At the VASP (PBE) level, 4H-SiC (thickness 20 µm, doping 7e15 cm⁻³) (remark: an upper limit) shows a base-10 logarithm of the tunnel current density at breakdown of -20 A/cm².